First-principles data

Ba₂TiSnO₆ in Fm3̄m, under biaxial strain of -2.4% in the (001) plane
functional: PET-OMat-S (machine-learned potential)
strain energy: 15.02 meV per atom
avg. in-plane stress (+ = tension): -7.615 GPa

ordered PbSe₀.₂₅Te₀.₇₅ in R3̄m, under biaxial strain of +2.4% in the (0001) plane
functional: CHGNet 0.3.0 (machine-learned potential)
strain energy: 2.375 meV per atom
avg. in-plane stress (+ = tension): 0.485 GPa

Pt₃TeS₂Se₃, sheet, biaxial strain ε∥ = +2%
functional: DFT (PBEsol)
strain energy: 9.116 meV per atom
average in-plane stress σ2D (+ tensile, − compressive): 1.847 N/m

ordered ZnS₀.₈Te₀.₂ in I4̄m2, under biaxial strain of +1% in the (001) plane
functional: Stillinger-Weber (force field)
strain energy: 1.768 meV per atom
avg. in-plane stress (+ = tension): 1.306 GPa

SrCd2As2 in P-3m1, +3% uniaxial strain along [1-100], other dimensions held
functional: DFT (PBEsol)
strain energy: 6.541 meV per atom
uniaxial tensile stress (negative in compression): 2.919 GPa

rutile titania, under biaxial strain of +2.4% in the (001) plane
functional: DFT-LDA
strain energy: 13.64 meV per atom
avg. in-plane stress (+ = tension): 8.803 GPa

fluorite CdF2 in Fm-3m, -3.6% biaxial strain in the (001) plane
functional: MACE-MPA-0 (machine-learned potential)
strain energy: 18.49 meV per atom
avg. in-plane stress (+ = tension): -6.158 GPa

ordered Hf₀.₅Ti₀.₅Si₂ in Amm2, +1% axial strain in the [100] direction
functional: MACE-MPA-0 (machine-learned potential)
strain energy: 1.288 meV per atom
uniaxial tensile stress (negative in compression): 2.707 GPa

vacancy-ordered double perovskite cesium hexachlorostannate(IV), +2.4% axial strain in the [001] direction
functional: DFT-LDA
strain energy: 0.941 meV per atom
uniaxial tensile stress (negative in compression): 0.455 GPa

BaSnGe₃O₉ in P6̄c2, under biaxial strain of +3.6% in the (101̄0) plane
functional: MACE-MPA-0 (machine-learned potential)
strain energy: 20.10 meV per atom
avg. in-plane stress (+ = tension): 5.508 GPa

cubic lanthanum aluminum oxide, -2% axial strain in the [110] direction
functional: DFT (PBEsol)
strain energy: 5.138 meV per atom
uniaxial tensile stress (negative in compression): -7.531 GPa

MoSeTe in P3m1, under biaxial strain of -0.75% in the (0001) plane
functional: rev-vdW-DF2
strain energy: 1.596 meV per atom
avg. in-plane stress (+ = tension): -1.397 GPa

PdAu in R3̄m, ε_biax = -1.5% in the (101̄0) plane, all other strains zero
functional: PET-OMAD-S (machine-learned potential)
strain energy: 9.085 meV per atom
avg. in-plane stress (+ = tension): -6.469 GPa

In3Ga2AsSb4 in R3m, -2.4% biaxial strain in the (0001) plane
functional: vdW-DF-cx
strain energy: 10.63 meV per atom
avg. in-plane stress (+ = tension): -2.323 GPa

CuGaSi in P4/nmm, under biaxial strain of -4.5% in the (001) plane
functional: PET-MAD-S 1.6 (machine-learned potential)
strain energy: 15.89 meV per atom
avg. in-plane stress (+ = tension): -3.566 GPa

Cs₂HgO₂ in I4/mmm, under biaxial strain of +2% in the (001) plane
functional: DFT (PBE)
strain energy: 1.427 meV per atom
avg. in-plane stress (+ = tension): 0.467 GPa

ZrMoO₅ in Pm, ε_biax = +2% in the (010) plane, all other strains zero
functional: MACE-MPA-0 (machine-learned potential)
strain energy: 9.103 meV per atom
avg. in-plane stress (+ = tension): 4.460 GPa

ordered Cd₀.₅Zn₀.₅Mn₂O₄ in F222, ε_biax = +3% in the (001) plane, all other strains zero
functional: MACE-MPA-0 (machine-learned potential)
remark: doubtful
strain energy: 20.38 meV per atom
avg. in-plane stress (+ = tension): 8.594 GPa

Hf₃Nb₂N₅ in R3̄m, +0.5% axial strain in the [11̄00] direction
functional: PET-OMat-S (machine-learned potential)
strain energy: 0.272 meV per atom
uniaxial tensile stress (negative in compression): 1.409 GPa

ordered In₀.₅Ga₀.₅Se in P6₃mc, under biaxial strain of -0.5% in the (0001) plane
functional: PET-OMat-S+D3(BJ) (machine-learned potential)
strain energy: 0.381 meV per atom
avg. in-plane stress (+ = tension): -0.465 GPa

hafnium disulphide, sheet, uniaxial ε = +2% along the shortest lattice translation
functional: RPBE
strain energy: 3.072 meV per atom
σ2D (uniaxial, tensile positive): 1.424 N/m

ordered In₀.₂₅Al₀.₇₅N in Cm, -3% axial strain in the [010] direction
functional: DFT (r2SCAN)
strain energy: 10.06 meV per atom
uniaxial tensile stress (negative in compression): -9.229 GPa

AuAgZn2 in Fm-3m, +1.6% biaxial strain in the (001) plane
functional: DFT (PBEsol)
remark: doubtful
strain energy: -1.635 meV per atom

Nb₅MoC₃N₃ in P3m1, under biaxial strain of +1.5% in the (0001) plane
functional: SevenNet-l3i5 (machine-learned potential)
strain energy: 6.663 meV per atom
avg. in-plane stress (+ = tension): 6.518 GPa